Simulation summary

## ordered In₀.₅Ga₀.₅Se, Pb_In in a sheet, 1 in 8
DFT (PBEsol) results
remark: doubtful
ionisation energy: 4.66 eV

## corundum-type In₂S₃(10-11) surface, 11.0 Å film
PBE+D3 results
ionisation energy: 6.33 eV